DFT results

Formula; Space group; Case; Method; Remark; Result
triclinic Ga₂GeO₅; P1̄; -; r2SCAN; -; "shear modulus 85 GPa; Young's modulus 217 GPa"
tetragonal Bi₂PdCa; P4/nmm; -; r2SCAN; -; redness a* less yellowness b* -27.5
rhombohedral OsLa₆NaI₁₂; R3̄; temperature: 300, mass of: Na, mass: 133.0; Boltzmann equation in r²SCAN, with Na's mass set to 133; without scattering by spins; "mean lattice thermal conductivity at 300 K by the Boltzmann equation in r2SCAN, with one element's mass changed 0.45 W/(m K); lattice thermal conductivity in its best direction at 300 K by the Boltzmann equation in r2SCAN, with one element's mass changed 0.46 W/(m K); lattice thermal conductivity in its worst direction at 300 K by the Boltzmann equation in r2SCAN, with one element's mass changed 0.44 W/(m K); ratio of the best direction's lattice thermal conductivity to the worst's at 300 K by the Boltzmann equation in r2SCAN, with one element's mass changed 1.06; mean lattice thermal conductivity with one isotope of each element at 300 K by the Boltzmann equation in r2SCAN, with one element's mass changed 0.45 W/(m K); lattice thermal conductivity along a at 300 K by the Boltzmann equation in r2SCAN, with one element's mass changed 0.46 W/(m K)"
tetragonal HgCu₂Tm₂; P4/mbm; -; r2SCAN; 4f moments left out; "largest atomic moment 0.02 μB; magnetisation 0.02 T; size of the spin polarisation at Fermi level 0.00 %"